First-principles data

zirconium silicate (I4_1/amd), missing silicon atom, charge 0, spin 1, about C1 symmetry, nucleus: O with 1 O at 1.20 Å, part of the defect and with the most spin by DD-PBE0 on HSE06 geometries (remark: a lower, rearranged state exists; the state is in doubt) -> isotropic ¹⁷O hyperfine coupling a -44.5 MHz, axial ¹⁷O hyperfine coupling b (A∥ = a + 2b) 50.3 MHz, quadrupole coupling eQVzz/h of ¹⁷O -8.41 MHz, net spin on the atom (in its Voronoi cell) 1.058 electrons
gas-phase ligand metathesis Mo(N(CH3)2)4 + Al(CH3)3 → Mo(N(CH3)2)3(CH3) + Al(N(CH3)2)(CH3)2 by PBE0-D3(BJ)//ωB97X-D3(BJ) (remark: not checked against measurements; the saddle lies below the separated products) -> activation enthalpy at 298 K (from separated reactants, singlet path) 2.4 kJ/mol
3C-silicon carbide, complex formed by a missing carbon atom and an interstitial hydrogen atom, 3C polytype, charge +1, Cs but nearly C2v symmetry, atom: the defect's H, with 2 Si as neighbours by r²SCAN -> bond angle Si-H-Si 162 degrees
non-crystalline SiOₓ of composition x = 1.75 (Si40O70 cell), reaction Si-O + HCl → Si-Cl + H-O of one molecule with one Si-O bond, at one 1.65 Å bond picked for a low transition state, with the attacked Si bonded to 3 O and 1 Si, and the leaving O to 2 Si at an angle of 135° to the bond by r²SCAN+rVV10 (remark: barely checked against measurements; the glass is a bond-switching model; probably about 0.2 eV too low, to judge by coupled cluster on molecules) -> transition-state energy (relative to the free gas and the empty glass) 0.25 eV, activation barrier (from the molecule's lowest state beside the bond) 0.59 eV
conversion of surface-bound HCOOH to surface-bound COOH and one H adatom on Ir(211) with acac preadsorbed at an areal density of 1.6 nm⁻², 1.82 nm² cell, acac: acetylacetonate by harmonic transition-state theory on RPBE//rev-vdW-DF2 (remark: the layer has a lower arrangement that the search missed; counts from the reactant's rearranged layer; the top may be too high, as its layer is in a higher form than the reactant's; the search may have missed a lower arrangement of the layer) -> log10 of the backward rate constant in s⁻¹ (300 °C, per site at unit coverages) -0.6
HfF4 in the amorphous phase, ligand transfer F* + SiCl(CH3)3 → Cl* + SiF(CH3)3, which hands Cl to a top Hf atom (originally bonded to 6 F), 1.39 nm² cell by r²SCAN+rVV10 (remark: one site of one small amorphous model) -> zero-point correction to the activation barrier (from the adsorbed state) -0.02 eV, zero-point correction to the transition-state energy (relative to the separated reactants) -0.01 eV, zero-point correction to the adsorption energy before reaction 0.01 eV, zero-point correction to the reaction energy (from the separated reactants to the separated products) 0.01 eV
outward diffusion of F at the Mo(111) surface, the most weakly bound atom of an adsorbed layer of 5.8 F atoms/nm² (3 per cell), with the others left on the surface, from its most stable site up to 2.15 Å deep to that on the surface by rev-vdW-DF2 (remark: not checked against measurements; a lower route may have been missed) -> overall barrier (without zero-point energy) 0.25 eV, zero-point correction to the barrier -0.02 eV, rate prefactor (300 °C) 5.4e+12 s⁻¹
ferroelectric orthorhombic hafnia, hafnium-site magnesium, charge -1, spin 1/2, about C1 symmetry, nucleus: Hf with 7 O at 2.02 to 2.24 Å, 2.24 Å from the atom with the most spin by PBEsol on HSE06 geometries (remark: this charge is never the stable one; the electron may be partly the host's own) -> net spin on the atom (in its Voronoi cell) -0.008 electrons
amorphous multicomponent oxide with In, Ga and Zn cations in a mole ratio of 2:1:2, In atom (neighbours O at 2.12, 2.18, 2.21, 2.23, 2.24 and 2.31 Å; nearest metal Ga at 3.11 Å), defect-free, quenched sample 6 by r²SCAN (remark: not checked against measurements; a learned potential made the glass) -> initial-state In 1s binding-energy shift (relative to its element's mean in the defect-free film) 0.15 eV
hydroxylated (010) surface of β-Ga2O3 with terminal and bridging OH densities of 5.8 and 5.8 nm⁻², respectively, reaction O-H* + Ti(OiPr)4 → O-Ti(OiPr)3* + iPrOH (first ligand exchange), 1.37 nm² cell by transition-state theory on r²SCAN+rVV10 (remark: this method missed its lab check on barriers; crowded by its periodic images; the products lie above the transition state) -> log10 of the rate constant of crossing the barrier in s⁻¹ (from the adsorbed state, 100 °C) 11.7, log10 of the rate constant of crossing the barrier in s⁻¹ (from the adsorbed state, 200 °C) 12.0, log10 of the rate constant of crossing the barrier in s⁻¹ (from the adsorbed state, 300 °C) 12.1, log10 of the rate constant of crossing the barrier in s⁻¹ (from the adsorbed state, 400 °C) 12.2
single Rh atom on bare low-quartz SiO2(0001) whose surface is closed by siloxane bridges by GGA-PBEsol (remark: the same calculation in r2SCAN+rVV10 missed its lab check on barriers; the search for paths was incomplete; the adatom is metastable, as it's lower once it enters or rearranges the surface; it may sink or react before it hops; functionals disagree on its spin) -> hopping diffusion barrier in the easiest direction 0.736 eV, hopping diffusion barrier in the second easiest direction 0.807 eV
H-containing C_Si complex near the SiO2/4H-SiC(11-20) interface, 0.9 Å into the 4H-SiC from interface 1 by HISS (remark: one site in one model; its depth differs with its charge; not checked against measurements) -> binding energy (positive if bound) relative to a free H atom (charge 0 before and after) 2.10 eV
silicon, complex formed by a substitutional gold impurity and an interstitial manganese atom, charge -1, spin 5/2, about C3v symmetry, nucleus: Si with 4 Si at 2.36 to 2.44 Å and 1 Mn at 2.73 Å, 2.73 Å from the atom with the most spin, mean of 3 alike by r²SCAN on HSE06 geometries (remark: sensitive to the k-mesh) -> net spin on the atom (in its Voronoi cell) 0.036 electrons
theta-aluminum oxide (C2/m), complex formed by aluminum-site hafnium and oxygen-site nitrogen, charge -1, spin 1/2, on the Al site with 6 O at a mean 1.93 Å and the O site with 4 Al at a mean 1.93 Å, about Cs symmetry, nucleus: Al with 6 O at 1.80 to 1.97 Å, 3.06 Å from the atom with the most spin, mean of 2 alike by DD-PBE0 on HSE06 geometries (remark: the isotropic part lacks core polarization) -> isotropic ²⁷Al hyperfine coupling a 58.0 MHz, axial ²⁷Al hyperfine coupling b (A∥ = a + 2b) 1.76 MHz
P on the Si site at the Si-terminated CoSi2(111)/Si-terminated 3C-SiC(111) coincidence interface, substituting on the most compressed Si site, one solute atom per 1.10 nm², matched at 9:13 surface cells, rotated by 13.9°, SiC strained by 1.5% and 1.5% by r²SCAN (remark: not checked against measurements; an idealized interface, with no sites tried inside the SiC) -> segregation energy from a substitutional site in bulk CoSi2 (negative if bound) 0.14 eV
bare (110) surface of RuAl, ordered monolayer of the carboxylic acid C5H10O2 (R-COOH → RCOO* + ½ H2, R = butyl), 3.19 molecules per nm², 2 per cell by r²SCAN+rVV10 on rev-vdW-DF2 geometries (remark: not checked against measurements; r2SCAN+rVV10's magnetism here may be an artefact) -> reaction energy per molecule (from the uncoated surface and the gas, negative if favourable) -1.70 eV, work function of the uncoated surface 4.81 eV
the first transition state in the aqueous oxidation of the Si-H bond of SiH2(SiH3)-H (a cluster model of silicon) by H2O2 with HF, 3 further explicit waters, etchant at 1 mol/L, its parts already together, multistep oxidation; at this point: Si-F forms and 2 H transfers by B3LYP-D4/C-PCM -> Si-H distance (bond to the leaving group) 1.482 Å, magnitude of the imaginary frequency 151 cm-1, Si-F distance (forming bond) 2.221 Å, angle between the forming bond and the bond to the leaving group 80 degrees
amorphous In-Ga-Zn oxide (In:Ga:Zn = 1:4:1), Ga atom (bonded to 4 O; 3.74 Å from the defect) at an O vacancy holding one H (charge -1; as H on metal; the missing O was bonded to 1 In and 3 Ga; nearest metals Ga at 1.8 Å, Ga at 2.0 Å, In at 2.5 Å, Ga at 2.5 Å and Ga at 3.1 Å) by LAK on r²SCAN geometries (remark: such values missed their lab check; a learned potential made the glass; metals trap two of the electrons, and in HSE06 such forms are almost never as stable as charge +1) -> quadrupole coupling C_Q of ⁷¹Ga 23.5 MHz
BiSbTe3 (P2/m), tellurium-site oxygen, an ordered alloy, on the 2n site with 1 Sb + 2 Bi neighbours at a mean 3.04 Å by r²SCAN+rVV10 -> distance from the O atom to its nearest neighbour, Sb (charge 0) 2.05 Å, displacement of the O atom from the lattice site (charge 0) 1.19 Å
GaN(10-10), with one NH2 on each top Ga and one H on each top N, reaction N-GaMe2* + NH3 + NH3 → N-GaMe(NH2)* + CH4 + NH3 (co-reactant's ligand exchange; following N-H* + GaMe3 → N-GaMe2* + CH4; the grafted Ga is bonded to one N and one NH2 of the surface), 0.99 nm² cell by r²SCAN+rVV10 (remark: charges from the smooth valence density) -> Bader charge of the reacting Ga atom at the transition state 1.51 e, Bader charge of the reacting C atom at the transition state -0.45 e
m-ZrO2 (001) slab in vacuum (P21/c, 6 cation layers), 2×1 cell, bare, doped with 1 Ta for Zr and 1 N for O per 54 Å² cell, dopants in the middle layers by r²SCAN+rVV10 (remark: not checked against measurements; the k-mesh can miss a band edge) -> ionisation energy (face with the higher vacuum level) 8.06 eV, ionisation energy (face with the lower vacuum level) 7.89 eV, electron affinity (face with the higher vacuum level) 4.04 eV, electron affinity (face with the lower vacuum level) 3.87 eV, calculated band gap (counting any surface states) 4.0 eV
H:Si0.5Ge0.5(100)-(2×1) with both atoms of every dimer singly H-terminated, F atom (bonded to Si of the surface; F-surface Si 1.62 Å; one of 2 alike) of reacted ClF3 (split into Cl (on Si) and 3 × F (on Si)), coverage 0.82 per nm² by HSE06 ΔSCF on r²SCAN+rVV10 geometries (remark: not checked against measurements; one random arrangement of the alloy; other products may be lower) -> core-level F 1s binding-energy shift (relative to F bonded to Cl in gaseous ClF3, a mean over 3 such atoms) -3.07 eV
a single Sn adatom on monolayer MoTe2 by r²SCAN+rVV10 (remark: functionals disagree on its spin) -> distance to the nearest Te atom (at the easiest hop's saddle) 2.98 Å, height above the clean surface's outermost atom (at the easiest hop's saddle) 2.40 Å, Bader charge (at the easiest hop's saddle) 0.33 e, magnitude of its Hirshfeld spin moment (at the easiest hop's saddle) 0.96 μB
the gas-phase ligand exchange Rh(EtCp)(cod) + AlCl3 → Rh(cod)Cl + Al(EtCp)Cl2, cod: 1,5-cyclooctadiene by transition-state theory with Eckart tunneling on PBE0-D3(BJ)//ωB97X-D3(BJ) (remark: not checked against measurements; in ωB97M-V at 300 °C it's limited by the products' separation, so only an upper bound; overstated, as the saddle lies below the reactants) -> log10 of the rate constant in cm³ molecule⁻¹ s⁻¹ (100 °C, high-pressure limit) -24.5, log10 of the rate constant in cm³ molecule⁻¹ s⁻¹ (200 °C, high-pressure limit) -20.9, log10 of the rate constant in cm³ molecule⁻¹ s⁻¹ (300 °C, high-pressure limit) -18.6, log10 of the rate constant in cm³ molecule⁻¹ s⁻¹ (400 °C, high-pressure limit) -17.0
antiparallel bilayer of H-WTe2 on SnS2 in AbC CbC stacking, sites lettered from the bottom, anions in capitals, strained to a common lattice by r²SCAN+rVV10 (remark: not checked against measurements; rough, as the gap is nearly or fully closed) -> energy relative to AbC AcA stacking 85.23 meV per unit cell, interlayer spacing between the facing atomic planes 3.971 Å, electrostatic potential step (vacuum above minus below) 177.1 mV
zinc oxide, complex formed by zinc-site silver and oxygen-site fluorine, in its lowest form at each charge by HSE (remark: not checked against measurements) -> change in formation energy at a hydrostatic volume change of -1.5% (charge +1, Fermi level at the valence band top) 154 meV, change in formation energy at a hydrostatic volume change of +1.5% (charge +1, Fermi level at the valence band top) -153 meV, change in formation energy at -2% biaxial strain in the (001) plane (charge +1, Fermi level at the valence band top) 360 meV, change in formation energy at +2% biaxial strain in the (001) plane (charge +1, Fermi level at the valence band top) -386 meV, change in formation energy at -1% strain under uniaxial stress along [100] in the most favourable orientation (charge +1, Fermi level at the valence band top) 55 meV, change in formation energy at +1% strain under uniaxial stress along [100] in the most favourable orientation (charge +1, Fermi level at the valence band top) -64 meV
gallium arsenide (F-43m), O on As's site at the Ga core of the Lomer edge dislocation, Burgers vector 1/2⟨110⟩, line along ⟨110⟩, glide plane (001), core structure: 5/7 ring, one defect per 16.0 Å of line by HSE06 on r²SCAN geometries (remark: the same calculation in r2SCAN missed its lab check in Si; includes the potential of a charged line, which depends on the cell; the crystal between the cell's cores is strongly sheared) -> binding energy to the dislocation (positive if they attract, Fermi level 0.28 eV above the valence band) 1.88 eV, binding energy to the dislocation (positive if they attract, Fermi level 0.69 eV above the valence band) 1.88 eV
gaseous GaF3(CO), name: carbonyltrifluorogallium by binary-encounter-Bethe (BEB) theory on G0W0 levels//ωB97X-D3(BJ) (remark: not checked against measurements) -> total electron-impact ionization cross section at 200 eV 8.26 Å², total electron-impact ionization cross section at 500 eV 5.63 Å², total electron-impact ionization cross section at 1000 eV 3.67 Å²
amorphous indium gallium oxide with an atomic In:Ga ratio of 2:1, Ga atom (neighbours O at 1.81, 1.87, 1.88 and 1.94 Å; nearest metal Ga at 2.89 Å; 2.6 Å from the defect) at an O vacancy (charge +2; the missing O was bonded to 2 In and 1 Ga; nearest metals Ga at 2.6 Å, In at 2.6 Å, In at 2.8 Å, In at 3.2 Å and In at 3.4 Å) by HSE06 ΔSCF on r²SCAN geometries (remark: not checked against measurements; a learned potential made the glass; includes a lasting rearrangement of the glass; without the cell's charged background, about 0.2 eV higher per unit of positive charge) -> core-level Ga 2p binding-energy shift (relative to its element's mean in the defect-free film) 0.38 eV
germanium-doped BAs (F-43m) with a dopant concentration of 5.7×10²⁰ atoms/cm³ (1.56% of the arsenic replaced), periodic array of neutral dopants, at the undoped r2SCAN lattice, no spin-orbit coupling by TASK on r²SCAN geometries (remark: not checked against measurements) -> Fermi level below the valence band edge 0.278 eV, Fermi level below the conduction band edge 1.801 eV
reaction 2 MoI4(g) + (CH3)2NNH2(g) → Mo2N(s) + CH3NCH2(g) + 3/2 H2(g) + 4 I2(g) by r²SCAN+rVV10//rev-vdW-DF2 (remark: this method missed its lab check, putting depositions too far uphill) -> electronic reaction energy 2.71 eV, reaction free energy with each gas at 1 bar (200 °C) 0.35 eV, reaction free energy with each gas at 1 bar (300 °C) -0.04 eV, reaction free energy with each gas at 1 bar (400 °C) -0.43 eV
Rh(C2H4)2(acac) adsorbed on the (211) facet of rhodium precovered with 4.5 Si per square nanometre, 1.78 nm² cell, acac: acetylacetonate by optB88-vdW//rev-vdW-DF2 (remark: the same calculation in rev-vdW-DF2 missed its lab check on clean surfaces; it binds differently on the clean surface) -> change in adsorption energy from the clean surface (positive if weaker) -0.14 eV